{"formula": "CdThV2O8", "sg": "I-4m2, no. 119", "xc": "r²SCAN with spin–orbit coupling", "r2SCAN gap with the coupling [eV]": 3.49}
{"formula": "NaPtPaSe3", "sg": "Cmcm", "xc": "r²SCAN with spin–orbit coupling", "r2SCAN gap with the coupling [eV]": 0.32}
{"formula": "C5H3N3O2", "sg": "P21/c, no. 14", "xc": "r²SCAN with spin–orbit coupling", "r2SCAN gap with the coupling [eV]": 3.29}
{"formula": "C17H14O7", "sg": "P-1", "xc": "r²SCAN with spin–orbit coupling", "r2SCAN gap with the coupling [eV]": 2.07}